Simulation summary

compound  system  method  remark  result
reaction Ni(CH2CHCH2)(Cp)* → Ni(cyclo[CCHCHCHCH])(CH2CHCH2)* + H* on Al/Ni-terminated NiAl(110) precovered with 0.6 Ni(Cp) per nm²  supercell area of 1.64 nm²  harmonic transition-state theory on optB88-vdW//rev-vdW-DF2  the same calculation in rev-vdW-DF2 missed its lab check on clean surfaces' barriers; DFT didn't follow the whole path  log10 of the forward rate constant in s⁻¹ at 200 °C 4.7; log10 of the forward rate constant in s⁻¹ at 300 °C 6.1; log10 of the forward rate constant in s⁻¹ at 400 °C 7.0; log10 of the reverse rate constant in s⁻¹ at 300 °C, per site at unit coverages 0.8; log10 γ (reaction probability per gas-phase collision with the surface, no blocking by the layer, 300 °C) -3.7
dissociation of gaseous Co(OAc)2 into Co(OAc) and OAc  -  PBE0-D3(BJ)//ωB97X-D3(BJ)  not checked against measurements  ΔE_diss(0 K) 4.73 eV
gas-phase dissociative ionization e⁻ + HfCp2F → HfCpF + Cp⁺ + 2 e⁻  -  ωB97M-V//ωB97X-D3(BJ)  not checked against measurements; spin-contaminated  0 K thermochemical threshold energy 12.78 eV
Ta-site Au in amorphous TaN  site average  r²SCAN  not checked against measurements; a learned potential made the glass  E_sub (vs. bulk Au and bulk Ta) 3.15 eV
a-InGaZnO (In:Ga:Zn = 3:2:1)  O atom (neighbours Ga at 1.99 Å (which has 5 O), In at 2.08 Å (5 O), In at 2.13 Å (5 O), In at 2.63 Å (6 O); 2.96 Å from the defect) at an O vacancy (charge +1; the missing O was bonded to 1 In, 1 Ga and 1 Zn; nearest metals In at 2.2 Å, Ga at 2.5 Å, Zn at 2.6 Å, Zn at 2.7 Å and In at 3.4 Å)  HSE06 on r2SCAN geometries  a learned potential made the glass; it may ionize in a larger cell; this form is never the stable one in HSE06  s-like net spin within the atom's PAW radius 0.007 electrons; α minus β p-electron population in the atom's PAW sphere 0.025 electrons
Ga2O3 in the amorphous state  O atom (bonded to 3 Ga; 3.95 Å from the defect) (the lower in coupling of 2 such) at an O vacancy holding one H (charge +1; as H on metal; the missing O was bonded to 4 Ga; nearest metals Ga at 1.8 Å, Ga at 2.1 Å, Ga at 2.2 Å, Ga at 2.3 Å and Ga at 3.4 Å)  HSE06 on r2SCAN geometries  such values missed their lab check; a learned potential made the glass  ¹⁷O NMR quadrupolar coupling parameter C_Q 6.16 MHz
hexafluorobutadiene adsorbed on amorphous Si3N4 with 4.3 NH2 and 4.3 NH per nm²  molecular adsorption, coverage 0.86 nm⁻²  rev-vdW-DF2//r2SCAN+rVV10  not checked against measurements; one small patch, and a learned potential made the glass; the surface is metastable, as it has a lower form; at best metastable, as a reacted form is lower in r2SCAN+rVV10  adsorption energy, defined as E(adsorbate/surface) − E(surface) − E(free adsorbate) -0.44 eV
BPSG with an atomic ratio B:P:Si = 3:2:14 (modeled as Si28B6P4O75)  reaction Si-O + HF → Si-F + H-O of one molecule with one Si-O bond, one site chosen for a low-lying TS, d(Si–O) = 1.63 Å, ∠Si–O–Si = 126°, 4 O on the attacked Si, 2 Si on the leaving O  r2SCAN+rVV10  this method missed its lab check on reaction energies; the glass is a bond-switching model  net reaction energy E_rxn (reference: molecule in vacuum and empty glass matrix, negative values favorable) -0.36 eV